formula	symmetry	case	functional	remark	heat of formation [eV atom⁻¹]
Sn4PtS9Se	Cm	-	r2SCAN+D3(BJ)	-	-0.58
Cu4LuY3C4	I-42m	-	HSE	-	-0.23
MgPb2GeSe2S2	C2	-	r²SCAN	-	-0.71
PtSnTiSe6	P312	2D form, 1 layer	HSE	doubtful: it includes the strain energy of another functional's geometry	-0.68
Ba3InO	Pm-3m	-	MACE-MPA-0 (machine-learned potential)	-	-1.25
RhMgRbCl6	P312	-	TM	doubtful: it includes the strain energy of another functional's geometry	-1.47
Nb5Fe	C2/m	-	HSE	-	0.06
PtHf2S6	C2/m	-	rev-vdW-DF2	-	-1.27
Au2RhNb2	Immm	-	HSE	doubtful: it includes the strain energy of another functional's geometry	-0.28
TaSeS	Cm	-	PET-MAD-S 1.6 (machine-learned potential)	doubtful: it includes the strain energy of another functional's geometry	-1.05
MgK2GeS4	C2	-	GGA-PBEsol	-	-1.06
Ti3Se	Pm-3n	-	r²SCAN	-	-0.42
Ir2TiScLa	I-4m2	-	HSE	doubtful: it includes the strain energy of another functional's geometry	-0.87
PdBaO3	C2/m	-	vdW-DF-cx	-	-1.72
Ti7Rh	Immm	-	MACE-MPA-0 (machine-learned potential)	-	-0.21
PbK2Ge2Se4	C2/m	-	HSE	-	-0.69
Cu2CaAs2	P4/nmm	-	HSE	doubtful: it includes the strain energy of another functional's geometry	-0.58
Hf5C4N	C2/m	-	PET-MAD-S 1.6 (machine-learned potential)	-	-1.34
Mg2Sr3BaS4Br4	Amm2	-	r²SCAN	-	-2.21
TaRb3S2Se2	Fmm2	-	r²SCAN	-	-1.41
ordered Ge3.5Si2.5C	R3m	-	MACE-MPA-0 (machine-learned potential)	-	0.31
IrBaSO	P2_1/m	-	HSE	doubtful: it includes the strain energy of another functional's geometry	-1.37
TiNbTaBa3O9	P3m1	-	GGA-PBEsol	-	-3.13
Sn3Pd4Mg2	C2/m	-	r2SCAN+SOC	doubtful: it includes the strain energy of another functional's geometry	-0.59